Simulation summary

compound & system & functional & remark & result \\
\hline
V_O in amorphous In-Ga-O (In:Ga = 3:1 at. ratio) & 180-atom sample no. 7 & DFT (r2SCAN) & a learned potential made the glass; not checked against measurements & Em (long-range, from the deepest site), q = +2 1.65 eV \\
hydrogen interstitial defect in a-Ga-Zn-O, Ga/Zn = 1/5 & 150-atom sample no. 4 & DD-PBE0 & a learned potential made the glass; the activation energy is too high, to judge by measurements; the highest saddle's energy is only estimated & Em (long-range, from the deepest site), q = +1 1.03 eV \\
O-vacancy defect in a-In-Ga-Zn-O of metal composition In:Ga:Zn = 1:3:2 (atomic) & 168-atom sample no. 8 & HISS & a learned potential made the glass; not checked against measurements & Em (long-range, from the deepest site), q = +2 1.78 eV \\
an O vacancy in amorphous Ga2O3 & 180-atom sample no. 5 & DD-PBE0 & a learned potential made the glass; not checked against measurements & Em (long-range, from the deepest site), q = +2 2.23 eV \\
V_O in amorphous Ga-Zn-O (Ga:Zn = 1:1 at. ratio) & 162-atom sample no. 5 & HSE06 (relaxed in HSE06) & a learned potential made the glass; not checked against measurements; a lower path may be missing & Em (long-range, from the deepest site), q = +2 1.70 eV \\
O-vacancy defect in a-In-Ga-Zn-O of metal composition In:Ga:Zn = 2:1:2 (atomic) & 161-atom sample no. 4 & HISS & a learned potential made the glass; not checked against measurements; corrected for the glass's own relaxation & Em (long-range, from the deepest site), q = +2 1.59 eV \\
O-vacancy defect in a-In-Ga-Zn-O of metal composition In:Ga:Zn = 1:2:1 (atomic) & 171-atom sample no. 6 & DD-PBE0 & a learned potential made the glass; not checked against measurements & Em (long-range, from the deepest site), q = +2 1.48 eV \\
interstitial H in amorphous InGaZnO4 (cooled at 270 K/ps) & 168-atom sample no. 5 & HSE06 (relaxed in HSE06) & a learned potential made the glass; the activation energy is too high, to judge by measurements & Em (long-range, from the deepest site), q = +1 1.11 eV \\